DFT results

ordered Cd0.25Mg0.75Se0.75Te0.25 in R3m was studied in SevenNet-l3i5 (machine-learned potential), where its elastic stiffness constant C44 equals 14.19 GPa, its VRH Poisson's ratio equals 0.326, its polycrystalline longitudinal elastic wave velocity vl equals 4.016 km s⁻¹, its aggregate shear-wave velocity VS equals 2.040 km s⁻¹ and its θD from elastic constants equals 220.6 K.

Within PET-OMat-S (machine-learned potential), Mn3MoRu2 in P4/mmm is found to have an elastic stiffness constant C44 of 109.0 GPa, a VRH Poisson's ratio of 0.320, a polycrystalline longitudinal elastic wave velocity vl of 5.478 km s⁻¹, an aggregate shear-wave velocity VS of 2.818 km s⁻¹ and a θD from elastic constants of 393.6 K.

Au2 Ta3 in I4/mmm was studied in EAM (force field) (remark: doubtful: it relaxed to a cell whose proportions differ from the given one's by over 8%), where its elastic stiffness constant C44 equals 65.05 GPa, its VRH Poisson's ratio equals 0.375, its polycrystalline longitudinal elastic wave velocity vl equals 3.564 km s⁻¹, its aggregate shear-wave velocity VS equals 1.595 km s⁻¹ and its θD from elastic constants equals 203.5 K.

Ca1 Ga1 P1 in P4/nmm was studied in SevenNet-l3i5 (machine-learned potential), where its elastic stiffness constant C44 equals 13.82 GPa, its VRH Poisson's ratio equals 0.263, its polycrystalline longitudinal elastic wave velocity vl equals 4.547 km s⁻¹, its aggregate shear-wave velocity VS equals 2.578 km s⁻¹ and its θD from elastic constants equals 299.6 K.

CaZr2Ir2 in I4/mmm was studied in PET-OMAD-S (machine-learned potential), where its elastic stiffness constant C44 equals 26.30 GPa, its VRH Poisson's ratio equals 0.371, its polycrystalline longitudinal elastic wave velocity vl equals 4.287 km s⁻¹, its aggregate shear-wave velocity VS equals 1.939 km s⁻¹ and its θD from elastic constants equals 232.7 K.

Ag1 Mg1 Zr1 in P63/mmc was studied in PET-MAD-S 1.6 (machine-learned potential), where its elastic stiffness constant C44 equals 24.73 GPa, its VRH Poisson's ratio equals 0.310, its polycrystalline longitudinal elastic wave velocity vl equals 4.411 km s⁻¹, its aggregate shear-wave velocity VS equals 2.315 km s⁻¹ and its θD from elastic constants equals 286.1 K.

Within PET-OMAD-S (machine-learned potential), Hf2W3VC6 in P3m1 is found to have an elastic stiffness constant C44 of 204.5 GPa, a VRH Poisson's ratio of 0.279, a polycrystalline longitudinal elastic wave velocity vl of 6.022 km s⁻¹, an aggregate shear-wave velocity VS of 3.336 km s⁻¹ and a θD from elastic constants of 503.8 K.

Within PET-OMat-S (machine-learned potential), Ru1 Ti2 Zn1 in P4/mmm is found to have an elastic stiffness constant C44 of 68.04 GPa, a VRH Poisson's ratio of 0.300, a polycrystalline longitudinal elastic wave velocity vl of 5.694 km s⁻¹, an aggregate shear-wave velocity VS of 3.041 km s⁻¹ and a θD from elastic constants of 409.3 K.

Ge2 Rh1 Zn3 Zr3 in P-62m was studied in PET-MAD-S 1.6 (machine-learned potential), where its elastic stiffness constant C44 equals 87.18 GPa, its VRH Poisson's ratio equals 0.294, its polycrystalline longitudinal elastic wave velocity vl equals 5.214 km s⁻¹, its aggregate shear-wave velocity VS equals 2.816 km s⁻¹ and its θD from elastic constants equals 364.2 K.

Within SevenNet-l3i5 (machine-learned potential), LaTi3 in P-6m2 is found to have an elastic stiffness constant C44 of 8.11 GPa and a VRH Poisson's ratio of 0.456.

Within PET-MAD-S 1.6 (machine-learned potential), ordered CdGe0.5Si0.5P2 in I-4 is found to have an elastic stiffness constant C44 of 50.11 GPa, a VRH Poisson's ratio of 0.283, a polycrystalline longitudinal elastic wave velocity vl of 5.358 km s⁻¹, an aggregate shear-wave velocity VS of 2.945 km s⁻¹ and a θD from elastic constants of 349.6 K.

Within PET-OMAD-S (machine-learned potential), beta-tellurium(VI) oxide (at 2 GPa) is found to have an elastic stiffness constant C44 of 141.2 GPa, a VRH Poisson's ratio of 0.170, a polycrystalline longitudinal elastic wave velocity vl of 5.912 km s⁻¹, an aggregate shear-wave velocity VS of 3.727 km s⁻¹ and a θD from elastic constants of 534.1 K.

Within SevenNet-l3i5 (machine-learned potential), Br5 Cs2 Ni1 in I4mm is found to have an elastic stiffness constant C44 of 5.14 GPa, a VRH Poisson's ratio of 0.334, a polycrystalline longitudinal elastic wave velocity vl of 2.040 km s⁻¹, an aggregate shear-wave velocity VS of 1.019 km s⁻¹ and a θD from elastic constants of 100.3 K.

ordered ZnHf0.5Ti0.5O3 in R3 was studied in SevenNet-l3i5+D3(BJ) (machine-learned potential), where its elastic stiffness constant C44 equals 67.60 GPa, its VRH Poisson's ratio equals 0.335, its polycrystalline longitudinal elastic wave velocity vl equals 6.410 km s⁻¹, its aggregate shear-wave velocity VS equals 3.194 km s⁻¹ and its θD from elastic constants equals 480.2 K.

ordered In0.125Ga0.625Al0.25P in R3m was studied in PET-OMAD-S (machine-learned potential), where its elastic stiffness constant C44 equals 36.15 GPa, its VRH Poisson's ratio equals 0.272, its estimated Vickers hardness (empirical correlation) equals 6.270 GPa, its polycrystalline longitudinal elastic wave velocity vl equals 5.896 km s⁻¹, its aggregate shear-wave velocity VS equals 3.301 km s⁻¹ and its θD from elastic constants equals 397.5 K.

Within MACE-MPA-0 (machine-learned potential), Sn1 Sr4 Te5 in R-3m is found to have an elastic stiffness constant C44 of 28.97 GPa, a VRH Poisson's ratio of 0.249, a polycrystalline longitudinal elastic wave velocity vl of 3.593 km s⁻¹, an aggregate shear-wave velocity VS of 2.076 km s⁻¹ and a θD from elastic constants of 205.7 K.

C1 Li1 N1 S1 in R3m was studied in PET-OMAD-S (machine-learned potential), where its elastic stiffness constant C44 equals 6.02 GPa, its VRH Poisson's ratio equals 0.301, its polycrystalline longitudinal elastic wave velocity vl equals 4.421 km s⁻¹, its aggregate shear-wave velocity VS equals 2.360 km s⁻¹ and its θD from elastic constants equals 288.0 K.

Ta2W3Ti2 in R-3m was studied in PET-MAD-S 1.6 (machine-learned potential), where its elastic stiffness constant C44 equals 32.55 GPa, its VRH Poisson's ratio equals 0.388, its polycrystalline longitudinal elastic wave velocity vl equals 4.004 km s⁻¹, its aggregate shear-wave velocity VS equals 1.711 km s⁻¹ and its θD from elastic constants equals 225.7 K.

Within DFT-PBEsol, Mn1 Ni1 Ta1 Ti1 in F-43m is found to have an elastic stiffness constant C44 of 73.98 GPa, a VRH Poisson's ratio of 0.368, a polycrystalline longitudinal elastic wave velocity vl of 5.329 km s⁻¹, an aggregate shear-wave velocity VS of 2.435 km s⁻¹ and a θD from elastic constants of 343.6 K.

Al1 Cu1 Pt1 Ta1 in F-43m was studied in DFT-PBEsol, where its elastic stiffness constant C44 equals 74.20 GPa and its VRH Poisson's ratio equals 0.415.

Within PET-OMAD-S (machine-learned potential), CaZnAsF in P4/nmm is found to have an elastic stiffness constant C44 of 30.21 GPa, a VRH Poisson's ratio of 0.276, a polycrystalline longitudinal elastic wave velocity vl of 4.682 km s⁻¹, an aggregate shear-wave velocity VS of 2.606 km s⁻¹ and a θD from elastic constants of 336.6 K.

Within MACE-MPA-0 (machine-learned potential), Cd4 S3 Se3 Zn2 in P3m1 is found to have an elastic stiffness constant C44 of 13.92 GPa, a VRH Poisson's ratio of 0.347, a polycrystalline longitudinal elastic wave velocity vl of 3.806 km s⁻¹, an aggregate shear-wave velocity VS of 1.845 km s⁻¹ and a θD from elastic constants of 208.2 K.

Ba1 O9 Sn2 Sr2 Zr1 in P3m1 was studied in rigid-ion Morse (force field), where its elastic stiffness constant C44 equals 99.37 GPa, its VRH Poisson's ratio equals 0.258, its polycrystalline longitudinal elastic wave velocity vl equals 6.778 km s⁻¹, its aggregate shear-wave velocity VS equals 3.873 km s⁻¹ and its θD from elastic constants equals 532.4 K.

Within GFN1-xTB (tight binding), InAl4P4As in R3m is found to have an elastic stiffness constant C44 of 27.50 GPa, a VRH Poisson's ratio of 0.302, an estimated Vickers hardness (empirical correlation) of 4.717 GPa, a polycrystalline longitudinal elastic wave velocity vl of 5.933 km s⁻¹, an aggregate shear-wave velocity VS of 3.161 km s⁻¹ and a θD from elastic constants of 373.0 K.